DFT results

When LiAuS2 in Pnnm is calculated with DFT (LDA), the formation energy from the elements is -0.6 eV/atom.